Computed values

one H substituting for O in amorphous In-Ga-Zn oxide (In:Ga:Zn = 1:1:4), H bound to Ga/Zn at 1.65/1.81 Å, q = +1, no O closer to H than the one at 2.81 Å; DFT (r2SCAN) (remark: a learned potential made the glass; this method's wavenumbers just missed their lab check); highest harmonic wavenumber of H 1584 cm-1; Bader charge of H -0.45 e
interstitial H in amorphous Ga-Zn-O with an Ga/Zn atomic ratio of 5/1, H bound to Zn/Ga at 1.68/1.72 Å, q = -1, no O closer to H than the one at 2.44 Å; DFT (r2SCAN) (remark: a learned potential made the glass; this method's wavenumbers just missed their lab check); highest harmonic wavenumber of H 1597 cm-1; Bader charge of H -0.43 e
an O vacancy holding one H in amorphous In-Ga-Zn oxide (In:Ga:Zn = 1:3:6), charge +1, with H bonded to Ga at 1.55 Å, and 2.50 Å from the nearest O; DFT (r2SCAN) (remark: a learned potential made the glass; this method's wavenumbers just missed their lab check); highest harmonic wavenumber of H 1969 cm-1; Bader charge of H -0.41 e
substitutional H on an O site in amorphous indium gallium oxide (In/Ga = 1/5), charge state +1, H bonded to Ga (1.62 Å), closest O 2.63 Å away from H; DFT (r2SCAN) (remark: a learned potential made the glass; this method's wavenumbers just missed their lab check); highest harmonic wavenumber of H 1665 cm-1; Bader charge of H -0.47 e